DFT results

NaTiF4 (P21/c) by r²SCAN+U -> calculated least direct gap 2.33 eV
monoclinic TaRbSe₃ (Cm, no. 8), spin-unpolarized by r²SCAN+rVV10 -> calculated least direct gap 0.43 eV
cubic AuFeK₂F₆ (Fm-3m, no. 225) by r²SCAN+U -> calculated least direct gap 1.47 eV
cubic ScLiRb₂F₆ (Fm-3m, no. 225) by DFT-HSE06 -> calculated least direct gap 9.39 eV
cubic BiCaLi (F-43m, no. 216) by r²SCANh -> calculated least direct gap 2.31 eV, density 4.51 g/cm³
stannite copper cadmium tin sulfide by DFT-HSE06 -> calculated least direct gap 1.09 eV [observed: band gap = 1.29 eV (stannite, direct)]
rhombohedral Pb₃CaCl₈ (R-3m, no. 166) by HSE06+D3 -> calculated least direct gap 4.08 eV, density 4.50 g/cm³, energy above competing phases 78 meV/atom
SrPdF4 (P42/mmc) by DFT-HSE06 -> calculated least direct gap 2.53 eV
CrSbSe3 (Pnma) by r²SCAN+rVV10 -> calculated least direct gap 1.13 eV
trigonal tellurium diiodide (P-3m1, no. 164) by DFT-HSE06 -> calculated least direct gap 1.90 eV
triclinic Ga₂In₄Ba₂S₁₁ (P1, no. 1) by DFT-HSE06 -> calculated least direct gap 2.88 eV
triclinic Li₂HPO₄·2H₂O (P1, no. 1) by r²SCAN+rVV10 -> calculated least direct gap 6.43 eV
FeCrF6 (R-3) by PBE0 -> calculated least direct gap 4.72 eV, density 3.57 g/cm³
triclinic rubidium dihydrogen phosphate (P1, no. 1) by DFT-HSE06 -> calculated least direct gap 6.97 eV
KSnSb (P63mc) by HSEsol -> calculated least direct gap 0.77 eV, density 4.35 g/cm³, energy above competing phases -39 meV/atom
KNiFeF6 (P4mm) by r²SCAN+U -> calculated least direct gap 2.02 eV
Rb2K5Br7 (Immm) by r²SCAN+rVV10 -> calculated least direct gap 4.65 eV
Sr2CdP2 (Cmc21) by HSEsol -> calculated least direct gap 1.61 eV, density 4.43 g/cm³, energy above competing phases -67 meV/atom
monoclinic TiPN₃ (C2/c, no. 15) by DFT-HSE06 -> calculated least direct gap 2.10 eV
trigonal Cs₂AcN₃Te₂ (P-3m1, no. 164) by DFT-HSE06 -> calculated least direct gap 3.11 eV
trigonal Ta₂FeBa₃O₉ (P-3m1, no. 164) by r²SCAN+U -> calculated least direct gap 2.16 eV
monoclinic Y₄Te₃S₄ (C2/m, no. 12) by HSEsol -> calculated least direct gap 2.09 eV, density 4.87 g/cm³, energy above competing phases 1 meV/atom
rhombohedral lead sesquioxide (R-3c, no. 167) by DFT-HSE06 -> calculated least direct gap 3.05 eV
tetragonal Rb₂N₃I (P4/mbm, no. 127) by DFT-HSE06 -> calculated least direct gap 5.44 eV